When an extra aluminum atom in fluorosilicate glass (SiOF) with F content of 7% (charge state q = +1, arithmetic mean over cells) is calculated with DFT (r2SCAN) (remark: not checked against measurements; the glass is a bond-switching model), the energy barrier to migrate 10 Å from the most stable site is 2.53 eV.